First-principles data

formula  symmetry  method  enthalpy of formation [eV per atom]
double perovskite La2NiMnO6  P2_1/c, no. 14  r2SCAN+U  -2.84
In3AlP4  P-43m  r2SCAN+rVV10  -0.44
orthorhombic Sr2PdZn  Amm2, no. 38  r²SCAN  -0.46
orthorhombic NaNb15N16  Fmm2, no. 42  r²SCAN  -1.25